Formula	Symmetry	Theory	Remark	ω$_{max}$(Γ) [cm^-1]
tetragonal Al$_{4}$P$_{2}$AsSb	P-42m	MACE-MPA-0+D3(BJ) (machine-learned potential)	without LO-TO splitting	391
monoclinic Ba$_{2}$SrTi$_{3}$O$_{9}$	Pm	rigid-ion Morse (force field)	doubtful; without LO-TO splitting	698